First-principles data

zircon (ZrSiO4), beryllium substitutional on zirconium (Be_Zr)
functional: r²SCAN
no. of unpaired electrons for defect charge +2: 0.0
no. of unpaired electrons for defect charge -1: 1
no. of unpaired electrons for defect charge -2: 0.0

anatase titanium dioxide (No. 141), sulfur in an interstitial position (S_i), lowest-energy state along the hop path
functional: HSE06
remark: not checked against measurements
algebraically smallest eigenvalue of Pij, the elastic dipole tensor, in the +2 charge state with EF at the valence-band edge (positive if the crystal expands): 10.8 eV
elastic dipole P_mid (intermediate eigenvalue, positive for outward expansion of the crystal), charge +2, EF = VBM: 19.3 eV
highest principal component of the elastic dipole tensor, P_max (charge state +2, Fermi level at the valence band maximum, positive for expansion of the host): 22.1 eV

the reaction SiH2F* → SiHF* + H* on Pt(111)
functional: r2SCAN+rVV10//rev-vdW-DF2
remark: not checked against measurements
reaction energy for separately adsorbed reactants and products: -1.32 eV

gas-phase dissociation Ta(CH2SiMe3)Cl4⁺ → Ta(CH2SiMe3)Cl3⁺ + Cl
functional: ωB97M-V//ωB97X-D3(BJ)
remark: not checked against measurements; the ion is at best metastable
D(0 K): 1.21 eV

m-hafnium oxide, pair made of a nitrogen substitutional on oxygen and a titanium substitutional on hafnium (N_O–Ti_Hf), charge 0, spin 1/2, on the O site with 3 Hf at a mean 2.08 Å, about C1 symmetry, nucleus: Hf with 6 O at 2.04 to 2.24 Å and 1 N at 2.16 Å, 2.16 Å from the atom with the most spin
functional: DD-PBE0 on HSE06 geometries
remark: this charge is never the stable one
net spin within the atom's Voronoi cell: 0.004 electrons

gallium nitride (GaN), pair made of a fluorine substitutional on nitrogen and a lithium substitutional on gallium (F_N–Li_Ga), charge 0, Cs symmetry, local vibrational mode: the 5th highest of 6, in a phonon gap
functional: r²SCAN
remark: its lab check passed, but had no case like this
harmonic vibrational frequency: 417 cm-1
harmonic vibrational wavenumber after ⁷Li → ⁶Li substitution of the defect Li atom: 425 cm-1
mode wavenumber in the harmonic approximation (one N 1.97 Å from the defect's Li labelled as ¹⁵N rather than ¹⁴N): 413 cm-1

additional B atom in a-TaN, averaged over supercells, no ZPE correction
functional: PBEsol on rescaled r2SCAN geometries
remark: not checked against measurements; for H in metallic glasses such barriers are mostly above the measured ones; a learned potential made the glass
Ea for permeation per atom, referenced to α-rhombohedral B: 2.53 eV

amorphous In-Zn-O with In:Zn = 2:1, O atom (bonded to 4 In; 3.53 Å from the defect) at an O vacancy (charge +2; the missing O was bonded to 3 In; nearest metals In at 2.0 Å, In at 2.0 Å, In at 2.2 Å, In at 3.4 Å and In at 3.4 Å)
functional: LAK on r2SCAN geometries
remark: such values missed their lab check; a learned potential made the glass; the sign means little, as η is near 1
NQCC C_Q for ¹⁷O: -1.86 MHz